Calculated properties

formula, symmetry, theory, energy of mixing from PtSbSe and PtBiSe in the Pmn21 structure [meV/atom]
Bi₃Pt₄SbSe₄, Cm, PBEsol, -2.736